- ScGe2SbSe5 in Cm, monoclinic: DFT-HSE06 (remark: without LO-TO splitting) highest zone-center phonon 239 cm-1